First-principles data

When Mg₃HfTi₂Ag₆ in Cmmm (uniaxial [100] strain of +1%) is calculated with MACE-MPA-0 (machine-learned potential) (remark: doubtful: it relaxed to a cell whose proportions differ from the given one's by over 8%), the energy relative to the unstrained cell is 0.381 meV/atom and the uniaxial stress, positive in tension is 0.665 GPa.

When nickeline (NiAs) in P6₃/mmc (biaxially strained by +1.5% in the (10-10) plane) is calculated with WC, the density of states within about 0.2 eV of the Fermi level is 0.573 states/eV per atom, the mean Fermi velocity is 5.462 10⁵ m/s, the energy relative to the unstrained cell is 3.395 meV/atom and the mean in-plane stress, positive in tension is 2.789 GPa.

We ran GFN1-xTB (tight binding) on WMo₂S₃Se₃ in Cm (remark: doubtful: it relaxed to a cell whose proportions differ from the given one's by over 8%) and found that its calculated band gap is 1.21 eV.

We ran WC on Zn₃In₂Se₆ in R3 (uniaxial [11-20] strain of +2.25%) and found that its mean electron mass is 0.10 electron masses.

We ran DFT-LDA on MgZnGa in P6₃/mmc and found that its energy of formation is -0.15 eV per atom.

When Na2ScInCl6 in R3 (+2.25% uniaxial strain along [1-100]) is calculated with MACE-MPA-0 (machine-learned potential), the energy relative to the unstrained cell is 0.639 meV/atom and the uniaxial stress, positive in tension is 0.318 GPa.

We ran WC on Hf₂Ge in I4/mcm (biaxially strained by -1.6% in the (110) plane) and found that its density of states within about 0.2 eV of the Fermi level is 0.413 states/eV per atom.

When SrOsF6 in R-3m (on the lattice of BaOsF6) is calculated with DFT-LDA, the largest spin moment on one atom is 1.548 μB.